BiSb3Se4Te2, sheet
functional: r2SCAN
a: 4.136 Å
b: 7.238 Å
height difference Δz between the highest and lowest atoms: 7.303 Å

La₂Au₄GaGe₃ (C222), tin-for-germanium substitution (4-fold site), 1 in 9
functional: optB88-vdW
D(E) averaged from about 0.4 eV below to about 0.4 eV above EF: 0.367 states/eV per atom

CrS₂ (R3m), sheet, 3 layers
functional: rVV10
hole effective mass (harmonic mean over directions): 1.728 m_e

CuI (P3̄m1), sheet, 1 layer
functional: r2SCAN+D3(BJ)
ionization potential (IP): 4.92 eV
observed: CuI (F-43m): ionisation energy = 6 eV (photoemission threshold)

Ba₃Zn₂Sn₂ (C2/m), yttrium-for-barium substitution (8-fold site), 1 in 12
functional: r2SCAN+SOC
D(E) averaged from about 0.4 eV below to about 0.4 eV above EF: 0.586 states/eV per atom

Ruddlesden-Popper Sr₂TiO₄, (100) surface, 9.7 Å film
functional: MS-B86bl
calculated minimum direct band gap: 2.535 eV

Ti₃Si₅C₈ (P3m1)
functional: r2SCAN
a: 3.169 Å
length of lattice vector c: 20.90 Å

CaCuSb (P6₃/mmc), (112̄0) surface, 8.8 Å film
functional: HSE03+SOC
ionization potential (IP): 4.13 eV

In₃PAs₂ (P2₁), magnesium-for-indium substitution (site 2 of 3), 1 in 12
functional: HSE06
remark: doubtful: it includes the strain energy of another functional's geometry
energy of substitution: 0.34 eV

Ba₂SrCr₂O₈ (R3m), nitrogen-for-oxygen substitution (site 1 of 4), 1 in 16
functional: r2SCAN+rVV10
D(E) averaged from about 0.4 eV below to about 0.4 eV above EF: 0.299 states/eV per atom
spin polarization P close to the Fermi level: 98.69 %
total magnetic moment per cell: 3 Bohr magnetons
highest spin moment of any atom: 0.951 Bohr magnetons

Ti₂Ag (I4/mmm), indium-for-titanium substitution, 1 in 18
functional: LDA
D(E) averaged from about 0.4 eV below to about 0.4 eV above EF: 0.823 states/eV per atom

OI-HfO₂, (010) surface, 15.0 Å film
functional: PET-OMAD-S (machine-learned potential)
surface energy σ: 1.93 J m-2

Mn2AgSnSe4 (I-42m), Pb substituting for Sn, 1 in 4
functional: PBEsol
a: 5.848 Å
length of lattice vector c: 11.94 Å
average of the 4 shortest interatomic distances from the doping site: 2.882 Å
relative change in volume per atom: 0.322 %

LaBi₂Sb₂ (Cmcm), (001) surface, 9.5 Å film
functional: r2SCAN
remark: doubtful: it includes the strain energy of another functional's geometry
surface energy σ: 0.25 J m-2

Li₃NbO₄ (Pmn2₁), neutral oxygen self-interstitial, 32-atom cell, from the pure elements
functional: r2SCAN+D3(BJ)
formation enthalpy: 1.19 eV

Ni3In (Pm-3m), (311) surface, 5.6 Å film
functional: r2SCAN
remark: doubtful
surface energy σ: 1.81 J m-2

La₄AsPSe₂ (C2)
functional: HSE06
calculated Eg: 0.00 eV

Fe₂Pd₉Bi (P4/mmm), cobalt-for-palladium substitution (site 4 of 4), 1 in 18
functional: r2SCAN
a: 3.940 Å
length of lattice vector c: 11.77 Å
average of the 12 shortest interatomic distances from the doping site: 2.776 Å
relative change in volume per atom: -0.809 %

CrRu₂Co (P4/mmm), neutral ruthenium antisite on the cobalt site, 32-atom cell, from the pure elements
functional: r2SCAN+rVV10
remark: doubtful
formation enthalpy: 0.02 eV

Sc₃Au₂CuZn₃ (P6̄2m), (101̄0) surface, 6.1 Å film
functional: r2SCAN
workfunction: 3.49 eV

Mg₃Y₃PdCuAl (P3), neutral aluminum antisite on the yttrium site, 27-atom cell, from the pure elements
functional: PET-OMat-S (machine-learned potential)
formation enthalpy: 0.94 eV

W₄Co₈NiPt₃ (I4/mmm)
functional: MACE-MPA-0 (machine-learned potential)
ΔEf: -0.06 eV per atom

Sc₆IrAg₅ (Cmmm)
functional: r2SCAN
D(E) averaged from about 0.4 eV below to about 0.4 eV above EF: 0.727 states/eV per atom

ZrWMoN2 (Cc), (010) surface, 7.8 Å film
functional: r2SCAN+SOC
calculated Eg: 0.00 eV